Computed values

Q: What does r2SCAN-L give for Sc2Pd6B [Fm-3m, No. 225]?
A: The computed bandgap energy is 0.00 eV.

Q: What does PBEsol give for YGaS3 [Pnma, No. 62]?
A: The computed bandgap energy is 1.34 eV.